lead zinc sulfide (PbZn$_3$S$_4$) in #215 / PBEsol / electron effective mass: 0.32 electron masses
calcium vanadium oxide (Ca$_3$VO$_4$) in #65 / r2SCAN-L (remark: not the ground state; doubtful) / electron effective mass: 0.62 electron masses
ordered BaAs$_{0.5}$P$_{3.5}$ in #1 / TM / electron effective mass: 0.73 electron masses
MgHg$_3$SeTe$_3$ in #8 / mBJ / electron effective mass: 0.06 electron masses
hafnium tin platinum sulfide (HfSnPtS$_6$) in #156 / LDA / electron effective mass: 0.49 electron masses
CsGeSbBr$_6$ in #149 / PBEsol / electron effective mass: 0.63 electron masses
AlPOTeSe2 in P1 / PBEsol+D3(BJ) (remark: doubtful) / electron effective mass: 0.81 electron masses
potassium copper oxide (K$_5$CuO$_4$) in #12 / r2SCAN+D3(BJ) / electron effective mass: 5.87 electron masses
Rb2SeCl4I2 in I4/mmm / EV93 / electron effective mass: 0.43 electron masses
PbZn3SeTe3 in Pmm2 / LDA / electron effective mass: 0.23 electron masses
Pb$_4$Ge$_2$SeTe$_5$ in #156 / TASK / electron effective mass: 0.51 electron masses
Ag$_2$HgGeTe$_4$ in #121 / HSE06 (remark: doubtful: the gap is so narrow that the bands may be inverted) / electron effective mass: 0.03 electron masses
InGa3Al2P6 in Pmm2 / r2SCAN (remark: doubtful) / electron effective mass: 0.31 electron masses
InGa$_2$BAs$_3$P in #8 / r2SCAN / electron effective mass: 0.10 electron masses
lithium silver chloride (Li$_4$AgCl$_5$) in #166 / PBEsol+D3 / electron effective mass: 0.70 electron masses
Sr$_2$B$_2$S$_5$ in #1 / r2SCAN (remark: doubtful) / electron effective mass: 1.99 electron masses